Rb2Se5 (C2/m), (010) surface, 8.5 Å film; HSE12; electron affinity: 2.64 eV
cubic CsInBr₃ (Fm3̄m, no. 225), (110) face, 16.1 Å film; DFT (PBEsol); electron affinity: 4.49 eV
rhombohedral MgTi₃O₆ (R3̄, no. 148), (112̄0) face, 10.3 Å film; DFT-LDA; electron affinity: 4.15 eV
orthorhombic LiZnCl₃ (Cmc2₁, no. 36), two-dimensional structure, 1 layer; HSE03; electron affinity: 2.61 eV
GaBNP, In-on-Ga substitution in a sheet, 1 in 8; r2SCAN meta-GGA; electron affinity: 3.87 eV
AgAlSe2 (P3m1), (11-20) surface, 7.4 Å film; SCAN; electron affinity: 3.55 eV
rhombohedral CuGeAsSe (R3m, no. 160), (112̄0) face, 7.9 Å film; DFT (PBEsol); electron affinity: 4.80 eV
HgGeSe (P21/m), (010) surface, 9.9 Å film; DFT (PBEsol); electron affinity: 4.27 eV
trigonal Rb₂LiRhH₆ (P3̄m1, no. 164), (112̄0) face, 11.8 Å film; r2SCAN meta-GGA; electron affinity: 1.26 eV
LaOAt, two-dimensional structure; DFT (PBEsol); electron affinity: 2.93 eV
monoclinic Ge₄C (C2/m, no. 12), (110) face, 3.6 Å film; HSE06 hybrid DFT (remark: doubtful); electron affinity: 4.50 eV
rhombohedral chromium silicon tritelluride (R3̄, no. 148), two-dimensional structure, 2 layers; rev-vdW-DF2; electron affinity: 4.73 eV
monoclinic magnesium metagermanate (P2₁/m, no. 11), two-dimensional structure, 2 layers; r2SCAN+rVV10; electron affinity: 4.17 eV
silicon diarsenide, two-dimensional structure; DFT-LDA; electron affinity: 3.96 eV
SrHN (Cmcm), (001) surface, 10.8 Å film; HSE06 hybrid DFT; electron affinity: 1.09 eV
tetragonal sodium tetrathiotantalate (I4̄2m, no. 121), (100) face, 6.2 Å film; DFT (PBEsol); electron affinity: 2.84 eV